Computed values

According to r2SCAN+D3(BJ), C2H6N4Se2 (P21/c, monoclinic) (remark: doubtful) has a mean electron mass of 3.78 m_e.